Calculated properties

compound & symmetry & theory & remark & result \\
\hline
CdZrNi$_2$ & #123 & SevenNet-l3i5 (machine-learned potential) & - & elastic stiffness constant C$_{44}$ 37.64 GPa; VRH Poisson's ratio 0.375; polycrystalline longitudinal sound velocity 4.360 km/s; isotropic aggregate V$_S$ 1.951 km/s; elastic Debye temperature θ$_D$ 259.5 K \\
RbCl$_2$ & #139 & MACE-MPA-0 (machine-learned potential) & without LO-TO splitting & highest optical phonon frequency at Γ 338 cm⁻¹ \\